First-principles data

[ωB97M(2)//PBE0-D3(BJ)] gas-phase reaction Ti(NEtMe)(OMe)3 → Ti(NHMe)(OMe)3 + C2H4 (remark: not checked against measurements): single-step barrier height in enthalpy at 298 K = 277.3 kJ mol⁻¹
[HSE06 on r2SCAN geometries] amorphous InGaZnO4 (cooled at 270 K/ps), O atom (bonded to 2 In and 1 Zn at 2.01 to 2.05 Å), defect-free, quenched sample 5 (remark: such values missed their lab check; a learned potential made the glass; the sign means little, as η is near 1): ¹⁷O quadrupole coupling C_Q (eQV_zz/h) = -4.35 MHz